Simulation summary

| crystal | space group | system | functional | unit-cell parameter a [Å] | c lattice constant [Å] | crystal density [g/cm^3] | average nearest-neighbor distance [Å] | distance from phosphorus to the closest atom in its first coordination shell [Å] | first-shell P bond distance (max.) [Å] |
|---|---|---|---|---|---|---|---|---|---|
| tetragonal ordered AlP₀.₂Sb₀.₈ | I4̄ | at 3 GPa | HSE06 | 9.377 | 5.937 | 4.154 | 2.491 | 2.365 | 2.365 |